crystal & space group & system & method & remark & result & measured \\
\hline
TaTi₂Ge₂Si₄ & C222, No. 21 & - & DFT (r2SCAN) & - & electron-phonon coupling constant λ 0.263; electrons' mean free path at 300 K 13.57 nm & - \\
Pd & - & - & DFT (r2SCAN) & - & electron-phonon coupling constant λ 0.383; electrons' mean free path at 300 K 7.750 nm & - \\
VHfB₂ & Amm2, No. 38 & - & DFT (r2SCAN) & - & electron-phonon coupling constant λ 0.306; electrons' mean free path at 300 K 7.444 nm & - \\
ZrAuCuIn & F-43m & on the lattice of ZrIrCuIn & DFT (r2SCAN) & - & electron-phonon coupling constant λ 0.492; electrons' mean free path at 300 K 5.653 nm & - \\
Zr₄C₃O & Cmmm, No. 65 & using the Ti₄C₃O cell parameters & DFT (r2SCAN) & - & electron-phonon coupling constant λ 0.344; electrons' mean free path at 300 K 16.59 nm & - \\
Cu₃Li & Pmm2, No. 25 & using the PdCu₃ cell parameters & DFT (r2SCAN) & - & electron-phonon coupling constant λ 0.277; electrons' mean free path at 300 K 16.86 nm & - \\
orthorhombic NiGe & Pnma & +3% uniaxial strain along [010] & DFT (PBEsol) & - & electron-phonon coupling constant λ 0.194; electrons' mean free path at 300 K 14.43 nm & - \\
Al₂Ir & Fm3̄m, No. 225 & - & DFT (PBEsol) & - & electron-phonon coupling constant λ 0.431; electrons' mean free path at 300 K 12.23 nm & - \\
NbW & Pm-3m & - & DFT (PBEsol) & - & electron-phonon coupling constant λ 0.255; electrons' mean free path at 300 K 17.75 nm & - \\
rock-salt TaC & Fm-3m & +0.75% shear strain between [001] and [110] & DFT (r2SCAN) & doubtful & electron-phonon coupling constant λ 0.982; electrons' mean free path at 300 K 3.611 nm & unstrained TaC (Fm-3m): electron–phonon coupling constant 0.62 \\
ZnNiMg & Imma, No. 74 & using the MgIrZn cell parameters & DFT (r2SCAN) & - & electron-phonon coupling constant λ 0.259; electrons' mean free path at 300 K 12.03 nm & - \\
VNbZr₂N₄ & Pmm2, No. 25 & - & DFT (r2SCAN) & - & electron-phonon coupling constant λ 0.611; electrons' mean free path at 300 K 2.732 nm & - \\
Mg6Al2N & Fm-3m & - & DFT (r2SCAN) & - & electron-phonon coupling constant λ 0.357; electrons' mean free path at 300 K 10.80 nm & - \\
TiZr₂NbN₄ & Pmm2, No. 25 & - & DFT (r2SCAN) & - & electron-phonon coupling constant λ 0.620; electrons' mean free path at 300 K 4.160 nm & - \\
Y3AlO & Pm-3m & - & DFT (r2SCAN) & - & electron-phonon coupling constant λ 0.441; electrons' mean free path at 300 K 4.989 nm & - \\
ordered Ba₀.₅Ca₀.₅Zn₀.₅Cd₀.₅ & F4̄3m, No. 216 & - & DFT (r2SCAN) & doubtful & electron-phonon coupling constant λ 0.699 & - \\
LuIr2 & Fd-3m & - & DFT (PBEsol) & - & electron-phonon coupling constant λ 0.415; electrons' mean free path at 300 K 3.413 nm & - \\
ZnGaLa & C2/m, No. 12 & using the LaGaAl cell parameters & DFT (PBEsol) & - & electron-phonon coupling constant λ 0.836; electrons' mean free path at 300 K 2.457 nm & - \\
TiWSiN & Pmm2, No. 25 & - & DFT (r2SCAN) & - & electron-phonon coupling constant λ 0.450; electrons' mean free path at 300 K 5.265 nm & - \\
Pt & - & +0.5% equibiaxial strain in (110) & DFT (r2SCAN) & - & electron-phonon coupling constant λ 0.697; electrons' mean free path at 300 K 5.039 nm & unstrained Pt (Fm-3m): electron–phonon coupling constant 0.6 (empirical, from tunnelling, Tc and specific heat) \\
MoZrN & P4/nmm, No. 129 & ε_[110] = -0.5%, uniaxial & DFT (PBEsol) & - & electron-phonon coupling constant λ 0.467; electrons' mean free path at 300 K 7.498 nm & - \\
Zn₂ZrAg & Amm2, No. 38 & - & DFT (r2SCAN) & - & electron-phonon coupling constant λ 0.660; electrons' mean free path at 300 K 3.913 nm & - \\
Na & Im3̄m, No. 229 & - & DFT (PBEsol) & - & electron-phonon coupling constant λ 0.198; electrons' mean free path at 300 K 37.46 nm & electron–phonon coupling constant 0.16 (empirical, from tunnelling, Tc and specific heat) \\
AlInScMg & Pmmm, No. 47 & - & DFT (r2SCAN) & - & electron-phonon coupling constant λ 0.172; electrons' mean free path at 300 K 20.97 nm & - \\
Al₆ZnCa₂ & C2/m, No. 12 & - & DFT (r2SCAN) & - & electron-phonon coupling constant λ 0.385; electrons' mean free path at 300 K 9.900 nm & - \\
GaCu₄Lu & Cmmm, No. 65 & - & DFT (r2SCAN) & - & electron-phonon coupling constant λ 0.354; electrons' mean free path at 300 K 9.997 nm & - \\
ordered Mg₀.₅Zn₀.₅Sr & Fm3̄m, No. 225 & using the MgLa₂Zn cell parameters & DFT (PBEsol) & - & electron-phonon coupling constant λ 0.324; electrons' mean free path at 300 K 6.970 nm & - \\
IrCu₂ & Cmcm, No. 63 & - & DFT (r2SCAN) & - & electron-phonon coupling constant λ 0.243; electrons' mean free path at 300 K 6.812 nm & - \\
Ir₂Nb₃Ti₃ & Pmm2, No. 25 & - & DFT (r2SCAN) & - & electron-phonon coupling constant λ 0.482; electrons' mean free path at 300 K 3.520 nm & - \\
Heusler LuCu2In & Fm-3m & - & DFT (PBEsol) & - & electron-phonon coupling constant λ 0.323; electrons' mean free path at 300 K 10.07 nm & - \\
TiAg & Cmme, No. 67 & using the MgTi cell parameters & DFT (r2SCAN) & - & electron-phonon coupling constant λ 0.934; electrons' mean free path at 300 K 4.081 nm & - \\
Nb4VN5 & Amm2 & - & DFT (PBEsol) & doubtful & electron-phonon coupling constant λ 0.108; electrons' mean free path at 300 K 15.93 nm & - \\